First-principles data

| Formula | Symmetry | Case | Theory | Remark | Result |
|---|---|---|---|---|---|
| TiHf2TaSi4 | Pmmm | uniaxial strain ∥ [100]: +1.5% | r2SCAN | - | theoretical energy gap 0.00 eV |
| SrRhO6Br | P312 | - | PBEsol | - | C13 53.85 GPa; C33 118.2 GPa; C44 43.07 GPa; Poisson's ratio (Voigt–Reuss–Hill average) 0.293; polycrystalline longitudinal elastic wave velocity v_l 5.720 km/s; shear sound speed (polycrystalline) 3.096 km/s |
| YLuSi2 | Amm2 | - | MS-B86bl | - | DOS within ~0.2 eV of E_F 0.475 states/eV per atom; avg. Fermi velocity v_F 4.864 10⁵ m/s |
| LaRhGa4Si2 | P4/mmm | keeping the LaRhAl4Si2 lattice | PBEsol | - | C33 145.6 GPa; C44 57.18 GPa; Poisson's ratio (Voigt–Reuss–Hill average) 0.347; polycrystalline longitudinal elastic wave velocity v_l 4.730 km/s; shear sound speed (polycrystalline) 2.290 km/s; Debye temperature (elastic) 293.2 K |
| C6H18N8O6S2 | P-1 | - | r2SCAN+rVV10 | - | theoretical E_g (direct) 3.309 eV |
| Li6NiOF6 | I4/mmm | - | r2SCAN | - | largest atomic spin magnetic moment 1.630 μ_B |
| ZnAt2 | I-42d | - | mTASK | - | hole effective mass (harmonic mean over directions) 0.754 m_e |
| C9H8BrNO | P-1 | P = 6 GPa | r2SCAN+D3(BJ) | without LO-TO splitting | highest optical phonon frequency at Γ 3263 cm⁻¹ |